With r2SCAN+rVV10, we obtain for orthorhombic (oIII, Pca2_1) HfO$_{2}$ with 6.25% of its oxygen sites left vacant without charge compensation (stress-free, Hf32O60 cell) a mean Hf charge state from Bader partitioning, positive for electron loss of 2.57 e and a mean O charge state from Bader partitioning, positive for electron loss of -1.37 e.